Simulation summary

Calculations on a surface Hf atom (bonded to 6 O, and to S of the adsorbate; 1.6 Å below the adsorbate-free surface's top heavy atom) beside reacted COS (turned into CHO2S (with OH from the slab, on Hf)) on hydroxylated (-111) surface of monoclinic HfO2 with 2.3 terminal and 2.3 bridging OH groups per nm² (coverage 0.76 per nm²) with PBEsol ΔSCF on r2SCAN+rVV10 geometries (remark: its lab check passed, but had no case like this; other products may be lower; less sure for a transition metal in a compound) yield a ΔEB(Hf 4f7/2) relative to the substrate line of 0.16 eV.